Calculated properties

formula; space group; system; method; remark; result
ZnF2(110); -; ligand transfer F* + GeCl4 → Cl* + GeFCl3, which hands Cl to a top Zn atom (originally bonded to 5 F), 1.65 nm² cell; r2SCAN+rVV10; -; "zero-point energy contribution to the activation energy from the adsorbed state -0.01 eV; ΔZPE of the transition state relative to the separated reactants 0.01 eV; change in zero-point energy on adsorption, before reaction 0.02 eV; ZPE(separated products) − ZPE(separated reactants) 0.00 eV"
initially bare α-quartz SiO2(0001), closed by siloxane bridges, after replacing 7.0 O per nm² by S; -; 1.44 nm² supercell; RPBE//r2SCAN+rVV10; -; change in the vacuum level from the unmodified surface, with potentials aligned deep in the slab 0.03 eV
third intermediate in the aqueous cleavage of the Si-N bond of Si(NH2)2(OH)-NH2 (a cluster model of silicon nitride) by HO2⁻ (keeping its O-O bond); -; "3 further explicit waters, etchant at 1 mol/L, associative path; at this point: adduct"; ωB97M-V/SMD//B3LYP-D4; -; "Wiberg index of the scissile Si–N bond to the leaving group 0.35; partial charge on the central Si from IAO population analysis 1.72 e; q_IAO(leaving N) -0.77 e"
GaN(0001) with a mixed termination of 75% Ga–OH and 25% Ga–H2O; -; etch step *Ga + *OH + HBr(g) → *Ga-Br + H2O(g) (HBr turning OH into H2O), 1.05 nm² supercell; r2SCAN+rVV10; "other bonds change too; the polar slab has an unscreened field; the saddle covers only a later part of the step; the saddle may be that of another motion; the surface is metastable, as it has a lower form"; "Bader atomic charge of the reacting oxygen atom in the transition-state structure -1.29 e; Bader atomic charge of the reacting bromine atom in the transition-state structure -0.72 e; Bader atomic charge of the reacting hydrogen atom in the transition-state structure 0.62 e"
Si dangling bond (backed by two Si and one O) with added S near the interface of SiO2 on Si0.75Ge0.25(001) strained to Si; -; at a depth of 0.8 Å in the Si0.75Ge0.25 from interface 2; r2SCAN; "one site in one model; the site was built around H, so may be tight; a lower structure may be missing; the passivant also bonds to other atoms; not checked against measurements"; "passivation reaction energy (negative if exothermic) exchanging atoms with orthorhombic S8 (Fermi level at mid-gap of Si0.75Ge0.25) -0.39 eV; passivation reaction energy (negative if exothermic) from H2S, releasing H2 (Fermi level at mid-gap of Si0.75Ge0.25) -0.11 eV"
(001)Si/Si2N2O structure; -; "O atom (bonded to 2 Si at 1.59 to 1.66 Å with an angle of 167°; 2.6 Å from the defect's centre; 0.3 Å into the amorphous Si2N2O from the interface) at an O vacancy (charge 0; 0.1 Å into the Si from the interface) in a stack"; r2SCAN ΔSCF on HSE06 geometries; "atoms' shifts narrowly missed their lab check; one small model of the interface"; O 1s BE shift (reference: mean peak position inside the amorphous Si2N2O, defect absent) 0.08 eV
alpha-stannous oxide; P4/nmm; pair made of a F atom occupying an O lattice site and the H interstitial, charge state +2; r2SCAN; -; "O Bader charge (one atom, 1.4 Å from the defect center) -1.31 e; Sn Bader charge (one atom, 2.1 Å from the defect center) 1.31 e; Sn Bader charge (one atom, 2.2 Å from the defect center) 1.32 e; O Bader charge (one atom, 2.5 Å from the defect center) -1.31 e; Sn Bader charge (one atom, 2.6 Å from the defect center) 1.33 e; O Bader charge (one atom, 3.2 Å from the defect center) -1.31 e"
H interstitial near the interfaces of HfO2 on SiO2 on Si(001); -; 2.0 Å into the amorphous HfO2 from interface 3, the second interface of SiO2 with HfO2, bonded to 1 O at charge +1, bonded to 2 Hf at charge -1, Fermi level at the VBM of Si, against H2 molecules; HSE06; "one site in one model; not checked against measurements"; formation energy of the +1 charge state -0.06 eV
6-layer stack of BN in Ab Bc Ca Bc Ca Ab stacking; -; bottom-up stacking notation, uppercase anions; rev-vdW-DF2; not checked against measurements; "VBM relative to the vacuum level above -5.622 eV; conduction band minimum relative to the top vacuum level -1.582 eV"
H-terminated Ge(110) (one H per surface Ge atom); -; etch step (*Ge)(*GeH)2GeH + HBr(g) → (*GeH)2GeHBr + *GeH (HBr breaking the Ge-Ge back bond), cell area 1.36 nm²; transition-state theory on HSE06-D3(BJ)//r2SCAN+rVV10; r2SCAN+rVV10 missed its lab check on barriers; "base-10 logarithm of the reaction rate in s⁻¹ per unoccupied site, starting from the gaseous reactant at 1 Torr and 25 °C -26.8; base-10 logarithm of the reaction rate in s⁻¹ per unoccupied site, starting from the gaseous reactant at 1 Torr and 250 °C -13.9; base-10 logarithm of the reaction rate in s⁻¹ per unoccupied site, starting from the gaseous reactant at 1 Torr and 600 °C -6.9; log10 k (k in s⁻¹, reaction from the adsorbed state, 25 °C) -20.7; log10 k (k in s⁻¹, reaction from the adsorbed state, 250 °C) -6.5"
gaseous ZrHCl; -; name: chlorohydridozirconium; binary-encounter-Bethe (BEB) theory on G0W0 levels//ωB97X-D3(BJ); not checked against measurements; "total electron impact ionisation cross-section at 8 eV 0.170 Å²; total electron impact ionisation cross-section at 10 eV 0.763 Å²; total electron impact ionisation cross-section at 12 eV 1.59 Å²; total electron impact ionisation cross-section at 15 eV 3.49 Å²; total electron impact ionisation cross-section at 20 eV 5.92 Å²; total electron impact ionisation cross-section at 30 eV 8.50 Å²"
splitting in aqueous solution, by the F⁻ anion with the NH4⁺ cation, of the Si–N bond in the Si(NHSiH3)2(NH2)-NHSiH3 cluster used to model silicon nitride; -; reactants plus 3 explicit H2O, preformed etchant complex conc. 1 M, associative mechanism; ωB97M-V/SMD//B3LYP-D4; this method missed its lab check; "Gibbs free energy of the fourth transition state (Si-N bond cleavage) relative to the separated reactants at 25 °C 25.8 kJ/mol; G_rel of the product complex (25 °C, reference: infinitely separated reactants) -39.4 kJ/mol"
gaseous HfCl4(NH3); -; name: amminetetrachlorohafnium; G0W0@ωB97X-D3(BJ)//ωB97X-D3(BJ); not checked against measurements; vertical ionization energy from occupied level 13 (counted from the HOMO, degenerate levels as one) 29.8 eV
amorphous indium gallium zinc oxide with an atomic ratio of In:Ga:Zn = 10:1:1; -; "O atom (bonded to 3 In and 1 Zn; 2.80 Å from the defect) at an O vacancy (charge 0; the missing O was bonded to 4 In; nearest metals In at 1.5 Å, In at 1.9 Å, In at 2.4 Å, In at 2.6 Å and In at 3.7 Å)"; r2SCAN; "not checked against measurements; a learned potential made the glass; includes a lasting rearrangement of the glass; with the core hole its sign may differ"; "initial-state O 1s core-level binding energy shift relative to the O average in the defect-free film 0.50 eV; initial-state oxygen 1s core-electron binding energy minus that of the same atom without the defect 0.41 eV"
pristine monoclinic HfO2(001); -; Cl atom (bonded to 2 Hf of the surface) of reacted TaCl5 (split into Cl4Ta (on Hf and O) and Cl (on Hf)), adsorbed at an areal density of 0.95/nm²; r2SCAN ΔSCF on r2SCAN+rVV10 geometries; "not checked against measurements; the surface is metastable, as it has a lower form; other products may be lower"; "core-level Cl 2p3/2 binding-energy shift relative to Cl bonded to Ta in gaseous TaCl5, a mean over 5 such atoms -1.63 eV; initial-state term of the Cl 2p3/2 core-level binding-energy shift relative to Cl with an Ta neighbour in gaseous TaCl5, averaged over 5 such atoms -0.59 eV; screening contribution to the Cl 2p3/2 CLS with respect to Cl bonded to Ta in TaCl5(g), averaged over 5 such reference atoms -1.04 eV"
gaseous WF5(NiPr2)⁻; -; doublet, anion of: (diisopropylamido)pentafluorotungsten; ωB97X-D3(BJ); -; "shortest W–F bond length (central atom to ligand) 1.898 Å; longest centre–ligand distance r_max(W–F) 1.960 Å; distance between the tungsten and nitrogen atoms 1.967 Å; narrowest F–W–F angle 86 degrees; largest F–W–F bond angle 176 degrees; θ_min(F–W–N) 91 degrees"
reaction Ru(PhEt)(chd)* → Ru(PhEt)* + chd* on Ru(10-15) precovered with 5.9 O per nm²; -; 1.69 nm² cell, PhEt: ethylbenzene, chd: 1,3-cyclohexadiene; harmonic transition-state theory on r2SCAN+rVV10//rev-vdW-DF2; "the same calculation in rev-vdW-DF2 missed its lab check on clean surfaces' barriers; the barrier may be far too high, as the path may not begin at the reactant's lowest pose; the layer rearranges into a higher form than its reference, and a lower one may exist; the search may have missed a lower arrangement of the layer; only an estimate, as no saddle converged; may be too fast, as any rise to the separated fragments isn't counted"; log10 of the reactive sticking coefficient at 300 °C, neglecting site blocking by the layer 0.0
shorted FeCAP made of (001)-oriented Pca21 Hf0.5Zr0.5O2 and Mo(110) electrodes; -; 8 cation planes thick, ordered alloy, bcc Mo strained to fit the film, abrupt single-domain model, polarization counted from cubic fluorite, with Ru in place of the metal of the electrode's first plane at its top interface, polarized away from the top interface, planes counted from the interface that the polarization points away from; r2SCAN+rVV10; not checked against measurements; "PDOS of cation plane 1 at the Fermi level 0.068 per eV per cation; PDOS of cation plane 2 at the Fermi level 0.0044 per eV per cation; PDOS of cation plane 3 at the Fermi level 0.00032 per eV per cation; PDOS of cation plane 4 at the Fermi level 2.2e-05 per eV per cation; PDOS of cation plane 5 at the Fermi level 4.4e-05 per eV per cation; PDOS of cation plane 6 at the Fermi level 0.00060 per eV per cation"
a single Mo adatom on Ti(0001) under 3% of biaxial tension; -; -; transition-state theory on PBEsol; "not checked against measurements; functionals disagree on its spin; the prefactor is assumed, and may be tenfold off"; "exchange rate per path with a surface atom at 25 °C 1.8e+08 s⁻¹; exchange rate per path with a surface atom at 100 °C 1.2e+09 s⁻¹; exchange rate per path with a surface atom at 250 °C 9.5e+09 s⁻¹; exchange rate per path with a surface atom at 400 °C 3e+10 s⁻¹"
amorphous In-Ga-O with In:Ga = 1:2; -; "Ga atom (bonded to 5 O; 3.76 Å from the defect) at an O vacancy holding one H (charge +1; as H on metal; the missing O was bonded to 3 In and 1 Ga; nearest metals Ga at 1.9 Å, In at 2.1 Å, In at 2.3 Å, In at 2.7 Å and In at 3.6 Å)"; r2SCAN; "not checked against measurements; a learned potential made the glass; without the cell's charged background, about 0.2 eV higher per unit of positive charge; with the core hole its sign may differ"; "initial-state Ga 1s core-level binding energy shift relative to the Ga average in the defect-free film 0.27 eV; initial-state gallium 1s core-electron binding energy minus that of the same atom without the defect 0.16 eV"
monoclinic zirconium oxide; -; pair made of a N atom occupying an O lattice site and a N atom occupying an O lattice site, charge +1, spin 1/2, on the O site with 3 Zr at a mean 2.09 Å and the O site with 3 Zr at a mean 2.09 Å, about C1 symmetry, nucleus: Zr with 6 O at 2.09 to 2.27 Å and 1 N at 2.22 Å, 3.03 Å from the atom with the most spin; HSE06; -; Nf↑ − Nf↓ in the atom's PAW sphere 0.001 electrons
ZrSi2 (zirconium disilicide); Cmcm; La diffusion via vacancies, Si-site substitution with a V_Si partner, c < a < b setting; optB86b-vdW on r2SCAN geometries; the same calculation in r2SCAN missed its lab check; Q at fixed vacancy concentration -0.38 eV
CH2C* → CHC* + H* step on Al-terminated D0₂₃-ZrAl3(110); -; -; RPBE//rev-vdW-DF2; not checked against measurements; reaction energy relative to isolated adsorbed species, without coadsorbate interactions 0.60 eV
fluorinated m-HfO2(-111) with 18.3 F/nm²; -; "reaction Hf* + 4 F* + CH3SH(g) → Hf vacancy + HfF3(SCH3)(g) + HF(g) at a top Hf atom (originally bonded to 6 F; already out on the surface, 6.3 Å from its lattice site), 1.31 nm² supercell with the surface rebuilt"; HSE06-D3(BJ)//r2SCAN+rVV10; "r2SCAN+rVV10 missed its lab check on which materials etch; the surface has many rebuilt forms, and lower ones may exist; the surface is metastable, as it has a lower form"; energy change of the overall reaction per etched atom 3.32 eV